1. Hf₈C₃N₃S₂ in P-3m1, neutral C vacancy (site 1 of 2), vs. pure elements, 48 atoms/cell: r2SCAN (remark: doubtful) defect formation enthalpy ΔHf 1.72 eV
2. cubic CuRh₂O₄, neutral Cu vacancy, vs. pure elements, 28 atoms/cell: r2SCAN defect formation enthalpy ΔHf 1.43 eV
3. VWIr2 in P4/mmm, neutral Ir-on-V antisite, 32-atom cell, from the pure elements: rMS-RPBEl (remark: doubtful: it includes the strain energy of another functional's geometry) defect formation enthalpy ΔHf 0.41 eV
4. YNi₃Zn₂ in Cmmm, neutral Y self-interstitial, vs. pure elements, 36 atoms/cell: HSE06 (remark: doubtful: it includes the strain energy of another functional's geometry) defect formation enthalpy ΔHf 3.62 eV
5. InGaAsSb in Pmm2, neutral As vacancy (site 1 of 3), vs. pure elements, 24 atoms/cell: N12 (remark: doubtful: it includes the strain energy of another functional's geometry) defect formation enthalpy ΔHf 2.23 eV
6. La₃Pt₂ in R-3, neutral Pt-on-La antisite (14-fold site), 30-atom host supercell, La-rich regime: r2SCAN defect formation enthalpy ΔHf 1.47 eV
7. SrZn₂Al₆ in P4/mmm, neutral Zn vacancy, vs. pure elements, 36 atoms/cell: HSE06 (remark: doubtful: it includes the strain energy of another functional's geometry) defect formation enthalpy ΔHf 0.68 eV
8. MoV₄SSe₉ in R3m, neutral vanadium vacancy (site 4 of 4), vs. pure elements, 45 atoms/cell: r2SCAN+D3(BJ) (remark: doubtful: it includes the strain energy of another functional's geometry) defect formation enthalpy ΔHf 5.01 eV
9. HfPtNi₄ in F-43m, neutral Hf-on-Ni antisite, vs. pure elements, 24 atoms/cell: LDA (remark: doubtful: it includes the strain energy of another functional's geometry) defect formation enthalpy ΔHf -0.35 eV
10. Hf₂Zr₃MoN₆ in P31m, neutral Hf vacancy, vs. pure elements, 36 atoms/cell: WC (remark: doubtful: it includes the strain energy of another functional's geometry) defect formation enthalpy ΔHf 5.07 eV
11. SrPbSe₂ in R-3m, neutral interstitial O, vs. pure elements, 28 atoms/cell: AM05 (remark: doubtful: it includes the strain energy of another functional's geometry) defect formation enthalpy ΔHf -0.89 eV
12. Si2C3 in Cm, neutral Si vacancy (site 4 of 4), 50-atom cell, Si-rich: r2SCAN defect formation enthalpy ΔHf 5.00 eV